Simulation summary

BaCuInSn2 in Imm2 / DFT (r2SCAN) / average Bader volume per Ba atom 27.7 Å³ / average Bader volume per Cu atom 19.0 Å³ / average Bader volume per In atom 26.2 Å³ / average Bader volume per Sn atom 30.2 Å³
C9H12INO3 in P21 / r2SCAN+rVV10 / 46 component of the elastic stiffness tensor in Voigt notation 4.3 GPa
CoZrSbO$_6$ in #102 / r2SCAN+U / number of 3d electrons per cobalt atom in filled states 6.7 / barycentre of the filled part of the Co 3d band referenced to the valence band edge E$_v$ -4.94 eV / number of 4d electrons per zirconium atom in filled states 1.7 / barycentre of the filled part of the Zr 4d band referenced to the valence band edge E$_v$ -3.47 eV / number of 5s electrons per antimony atom in filled states 0.7 / barycentre of the filled part of the Sb 5s band referenced to the valence band edge E$_v$ -8.18 eV
Ca$_2$NiIrO$_6$ in #12 / r2SCAN+U / shear modulus G 54.7 GPa / Young's modulus (Y) 147 GPa / Poisson's ratio ν 0.34 / calculated density 6.21 g/cc / B 153 GPa / A$_U$ 0.83
BaRhNbO6 in C2 / DFT (r2SCAN) / average Bader volume per Ba atom 25.1 Å³ / average Bader volume per Rh atom 10.5 Å³ / average Bader volume per Nb atom 9.4 Å³ / average Bader volume per O atom 15.2 Å³
K$_4$TlY$_3$O$_8$ in #166 / DFT (r2SCAN) / average Bader volume per K atom 18.3 Å³ / average Bader volume per Tl atom 17.0 Å³ / average Bader volume per Y atom 12.7 Å³ / average Bader volume per O atom 15.9 Å³
HfCl3 in P63/mcm / r2SCAN+rVV10 / Hf 5d partial density of states at the Fermi level per eV per Hf atom 0.31 / Cl 3p partial density of states at the Fermi level per eV per Cl atom 0.025
Ti$_2$ON$_2$ in #1 / DFT (r2SCAN) / m*$_h$ (10° off [011]) 0.75 m_e / m*$_h$ (15° off [101]) 2.1 m_e / m*$_h$ (11° off [110]) 3.9 m_e